Formula & Symmetry & System & measured & Theory & Remark & Result \\
\hline
SnSiO4 & Cmmm & on the lattice of GeSiO4 & - & GW (G0W0@PBE) & - & calculated band gap 6.44 eV \\
InGa3Se3S & P3m1 & +4.5% shear strain between [11-20] and [0001] & - & PBE+D3(BJ) & - & mean electron effective mass 0.12 m_e \\
nordenskiöldine (CaB$_{2}$SnO$_{6}$) & - & biaxially strained by -1.5% in the (10$\bar{1}$0) plane & - & CHGNet 0.3.0 (machine-learned potential) & - & energy relative to the unstrained cell 2.507 meV/atom; mean in-plane stress, positive in tension -2.373 GPa \\
NbW$_{3}$S$_{3}$Se$_{5}$ & Pm & biaxially strained by +2.4% in the (001) plane & - & PBE+D3(BJ) & - & lattice constant a 5.797 Å; lattice constant b 3.349 Å; lattice constant c 12.37 Å; density 7.850 g/cm³; mean distance to the nearest neighbour 2.478 Å; shortest distance from Nb to its first shell of neighbours 2.450 Å \\
NbHf$_{2}$MoC$_{4}$ & Cmm2 & in the unit cell of NbW$_{2}$MoC$_{4}$ & - & LDA & - & calculated band gap 0.00 eV \\
CrMn$_{2}$AlN & P4/mmm & - & - & PBE & doubtful & formation energy -0.37 eV/atom \\
Si$_{3}$C & P$\bar{4}$m2 & biaxially strained by +1.2% in the (001) plane & - & Tersoff (force field) & - & volume 14.5 Å³/atom \\
HfZrSi$_{2}$O$_{8}$ & Pmm2 & pressure: 7.5 GPa & - & PBEsol & - & mean electron effective mass 0.39 m_e \\
MgSnSiO$_{5}$ & Amm2 & - & - & PBE & - & calculated smallest direct gap 2.456 eV \\
GeBi$_{2}$Te$_{4}$ & - & atomically thin sheet, -1% in-plane biaxial strain & - & MACE-MPA-0 (machine-learned potential) & without LO-TO splitting & highest zone-center phonon frequency 193 cm-1 \\
Pb$_{4}$GeSn$_{3}$ & Cm & - & - & r2SCAN & - & volume 36.9 Å³/atom \\
Hf$_{2}$ZrSnSe$_{8}$ & I$\bar{4}$2m & - & - & r2SCAN & - & mean electron effective mass 0.61 m_e \\
In$_{2}$CS & R3m & - & - & SevenNet-0 (machine-learned potential) & - & volume 20.9 Å³/atom \\
Li2HfN2 & P-3m1 & - & - & PBEsol & - & shear modulus (Hill average) 126.5 GPa; Young's modulus (Hill average) 293.7 GPa; elastic constant C11 389.1 GPa; elastic constant C12 69.53 GPa; elastic constant C13 58.94 GPa \\
HfTaC$_{2}$ & Pm & shear strain of +4.5% between the [001] and [010] directions & - & r2SCAN & - & calculated band gap 0.00 eV \\
NbW$_{2}$CN$_{2}$ & P3m1 & - & - & PET-OMat-S (machine-learned potential) & - & formation energy -0.10 eV/atom \\
W$_{5}$Mo$_{3}$ & P2 & shear strain of +1.12% between the [001] and [010] directions & - & EAM (force field) & - & energy relative to the unstrained cell 0.878 meV/atom; shear stress 1.588 GPa \\
manganese(II) telluride (MnTe) & Fm$\bar{3}$m & - & MnTe (NiAs type, P63/mmc): ordered moment = 5 μB (for Mn) & r2SCAN & not the ground state & density of states at the Fermi level 0.370 states/eV per atom; mean Fermi velocity 6.496 10⁵ m/s; spin polarisation near the Fermi level 13.86 %; largest spin moment on one atom 4.379 μB \\
Mo$_{3}$NbSe$_{8}$ & Pmm2 & - & - & LDA & - & formation energy -0.77 eV/atom \\
Tl$_{2}$Ga$_{2}$SeTe$_{3}$ & Fmm2 & - & - & PBEsol & - & lattice constant a 6.660 Å; lattice constant b 11.61 Å; lattice constant c 11.76 Å; density 7.380 g/cm³; mean distance to the nearest neighbour 2.749 Å; shortest distance from Tl to its first shell of neighbours 3.330 Å \\
SrEu$_{2}$In$_{4}$Sn & Cmcm & - & - & PBE+U & - & lattice constant a 5.074 Å; lattice constant b 11.92 Å; lattice constant c 16.53 Å \\
SrSn6N8 & Imm2 & - & - & r2SCAN & - & mean electron effective mass 0.49 m_e \\
rutile germanium oxide & P4$_{2}$/mnm & biaxially strained by -1% in the (001) plane & unstrained GeO2 (rutile, P42/mnm): highest zone-centre phonon = 870 cm⁻¹ (single crystal, B2g, Raman) & PBEsol & without LO-TO splitting & highest zone-center phonon frequency 836 cm-1 \\
HfTiGe$_{2}$O$_{8}$ & Immm & - & - & PBE & - & lowest optical phonon at the zone centre (negative if imaginary) 79.99 cm⁻¹ \\